At the HSE06 level, RbTaTeO₆ [Imma, No. 74] shows a calculated electronic band gap of 4.1 eV.
At the HSE06 level, the sodium silver protactinium nitride NaAgPa₂N₄ [P-3m1, No. 164] shows a calculated electronic band gap of 3.1 eV.